Simulation summary

| Formula | Symmetry | Case | Theory | Remark | Result |
|---|---|---|---|---|---|
| Ruddlesden–Popper Sr3Ti2O7 | - | Ti self-interstitial | DFT-HSE06 | further charges may be stable | transition level above valence band (+1/0) 3.46 eV; transition level below conduction band (+1/0) 0.00 eV |
| beta-Ga2O3 | C2/m | Ca on Ga's site next to a vacancy of Ga | PBE0 | Ca_Ga–v_Ga(-3) may not be converged; Ca_Ga–v_Ga can rearrange into a lower defect | transition level above valence band (-1/-3) 2.85 eV |